We ran ωB97M-V/SMD//B3LYP-D4 on the third transition state in the aqueous cleavage of the Si-O bond of Si(OH)3-OSi(OH)3 (a cluster model of SiO2) by HF with H3PO4 (3 further explicit waters, etchant at 1 mol/L, its parts already together, associative path; at this point: Si-O breaks) and found that its Si-O Wiberg bond order (bond to the leaving group) is 0.20, its intrinsic atomic orbital charge on the central Si is 1.97 e and its intrinsic atomic orbital charge on the leaving O is -0.89 e.
We ran ωB97M-V/SMD//B3LYP-D4 on the first transition state in the aqueous cleavage of the Si-O bond of Si(OH)3-OAs(OH)2 (a cluster model of arsenic-doped oxide) by H3PO4 (3 further explicit waters, etchant at 1 mol/L, associative path; at this point: Si-O forms) and found that its Si-O Wiberg bond order (bond to the leaving group) is 0.69, its intrinsic atomic orbital charge on the central Si is 1.88 e, its intrinsic atomic orbital charge on the leaving O is -0.95 e and its Si-O Wiberg bond order (forming bond) is 0.27.
When the second transition state in the aqueous cleavage of the Si-O bond of Si(OSiH3)2Cl-OSiH3 (a cluster model of SiO2) by water (3 further explicit waters, in pure water, associative path; at this point: H transfer) is calculated with ωB97M-V/SMD//B3LYP-D4, the Si-O Wiberg bond order (bond to the leaving group) is 0.58, the intrinsic atomic orbital charge on the central Si is 1.72 e and the intrinsic atomic orbital charge on the leaving O is -1.02 e.
We ran ωB97M-V/SMD//B3LYP-D4 on the fourth transition state in the aqueous cleavage of the Si-O bond of Si(OSiH3)2(OH)-OH (a cluster model of SiO2) by HF with H3O⁺ (3 further explicit waters, etchant at 1 mol/L, its parts already together, associative path; at this point: H transfer) and found that its Si-O Wiberg bond order (bond to the leaving group) is 0.56, its intrinsic atomic orbital charge on the central Si is 1.94 e and its intrinsic atomic orbital charge on the leaving O is -0.73 e.
We ran ωB97M-V/SMD//B3LYP-D4 on the first transition state in the aqueous cleavage of the Si-O bond of Si(SiH3)3-OH (a cluster model of silicon) by HF2⁻ (3 further explicit waters, etchant at 1 mol/L, associative path; at this point: Si-F forms and 2 H transfers) and found that its Si-O Wiberg bond order (bond to the leaving group) is 0.70, its intrinsic atomic orbital charge on the central Si is 0.63 e, its intrinsic atomic orbital charge on the leaving O is -0.86 e and its Si-F Wiberg bond order (forming bond) is 0.17.
We ran ωB97M-V/SMD//B3LYP-D4 on the second transition state in the aqueous cleavage of the Si-O bond of Si(OH)2-O in the ring Si(OH)2O(Si(OH)2O)3 (a cluster model of SiO2) by HF (3 further explicit waters, etchant at 1 mol/L, associative path; at this point: H transfer) and found that its Si-O Wiberg bond order (bond to the leaving group) is 0.56, its intrinsic atomic orbital charge on the central Si is 1.94 e and its intrinsic atomic orbital charge on the leaving O is -1.04 e.
We ran ωB97M-V/SMD//B3LYP-D4 on the initial intermediate in aqueous-phase Si–O bond breaking by H2PO4⁻ in the SiF3–OSiH3 cluster model of SiO2 (3 further explicit waters, etchant at 1 mol/L, associative path; at this point: adduct) and found that its Si-O Wiberg bond order (bond to the leaving group) is 0.71, its intrinsic atomic orbital charge on the central Si is 2.00 e and its intrinsic atomic orbital charge on the leaving O is -1.02 e.
When the first transition state in the aqueous cleavage of the Si-O bond of Si-OH at a corner of the cage Si4O6, whose other corners bear H (a cluster model of SiO2) by HF with H3O⁺ (3 further explicit waters, etchant at 1 mol/L, its parts already together, associative path; at this point: Si-F forms) is calculated with ωB97M-V/SMD//B3LYP-D4, the Si-O Wiberg bond order (bond to the leaving group) is 0.81, the intrinsic atomic orbital charge on the central Si is 1.90 e, the intrinsic atomic orbital charge on the leaving O is -0.88 e and the Si-F Wiberg bond order (forming bond) is 0.21.
When the second transition state in the aqueous cleavage of the Si-O bond of Si(OH)3-OSi(OH)3 (a cluster model of SiO2) by HF with acetic acid (3 further explicit waters, etchant at 1 mol/L, its parts already together, associative path; at this point: H transfer) is calculated with ωB97M-V/SMD//B3LYP-D4, the Si-O Wiberg bond order (bond to the leaving group) is 0.39, the intrinsic atomic orbital charge on the central Si is 1.92 e and the intrinsic atomic orbital charge on the leaving O is -0.92 e.
When the third intermediate in the aqueous cleavage of the Si-O bond of Si(OSiH3)2(OH)-OSiH3 (a cluster model of SiO2) by water (helped by F⁻) (3 further explicit waters, etchant at 1 mol/L, associative path; at this point: adduct) is calculated with ωB97M-V/SMD//B3LYP-D4, the Si-O Wiberg bond order (bond to the leaving group) is 0.35, the intrinsic atomic orbital charge on the central Si is 1.86 e and the intrinsic atomic orbital charge on the leaving O is -0.86 e.
When the second intermediate in the aqueous cleavage of the Si-O bond of SiF3-OSi(OH)3 (a cluster model of SiO2) by water (helped by NH4⁺) (3 further explicit waters, etchant at 1 mol/L, associative path; at this point: adduct) is calculated with ωB97M-V/SMD//B3LYP-D4, the Si-O Wiberg bond order (bond to the leaving group) is 0.66, the intrinsic atomic orbital charge on the central Si is 2.01 e and the intrinsic atomic orbital charge on the leaving O is -1.02 e.
We ran ωB97M-V/SMD//B3LYP-D4 on the third transition state in the aqueous cleavage of the Si-O bond of Si(NH2)(OH)2-OSiH3 (a cluster model of silicon oxynitride) by HF (3 further explicit waters, etchant at 1 mol/L, associative path; at this point: 3 H transfers) and found that its Si-O Wiberg bond order (bond to the leaving group) is 0.50, its intrinsic atomic orbital charge on the central Si is 1.84 e and its intrinsic atomic orbital charge on the leaving O is -0.98 e.
When the third intermediate in the aqueous cleavage of the Si-O bond of SiF3-OSi(OH)3 (a cluster model of SiO2) by water (helped by NH4⁺) (3 further explicit waters, etchant at 1 mol/L, associative path; at this point: adduct) is calculated with ωB97M-V/SMD//B3LYP-D4, the Si-O Wiberg bond order (bond to the leaving group) is 0.42, the intrinsic atomic orbital charge on the central Si is 2.04 e and the intrinsic atomic orbital charge on the leaving O is -0.88 e.
When the first transition state in the aqueous cleavage of the Si-O bond of Si(OSi(OH)3)2F-OSi(OH)3 (a cluster model of SiO2) by OH⁻ (3 further explicit waters, etchant at 1 mol/L, associative path; at this point: Si-O forms and H transfer) is calculated with ωB97M-V/SMD//B3LYP-D4, the Si-O Wiberg bond order (bond to the leaving group) is 0.67, the intrinsic atomic orbital charge on the central Si is 1.94 e, the intrinsic atomic orbital charge on the leaving O is -1.03 e and the Si-O Wiberg bond order (forming bond) is 0.43.
When the third transition state in the aqueous cleavage of the Si-O bond of SiF2-O in the ring SiF2O(SiH2O)3 (a cluster model of SiO2) by acid hydrolysis with H3O⁺ (3 further explicit waters, etchant at 1 mol/L, associative path; at this point: H transfer) is calculated with ωB97M-V/SMD//B3LYP-D4, the Si-O Wiberg bond order (bond to the leaving group) is 0.45, the intrinsic atomic orbital charge on the central Si is 1.98 e and the intrinsic atomic orbital charge on the leaving O is -0.91 e.
When the first intermediate in the aqueous cleavage of the Si-O bond of SiF3-OSi(OH)3 (a cluster model of SiO2) by HF with HCl (3 further explicit waters, etchant at 1 mol/L, its parts already together, associative path; at this point: adduct) is calculated with ωB97M-V/SMD//B3LYP-D4, the Si-O Wiberg bond order (bond to the leaving group) is 0.68, the intrinsic atomic orbital charge on the central Si is 2.06 e and the intrinsic atomic orbital charge on the leaving O is -1.03 e.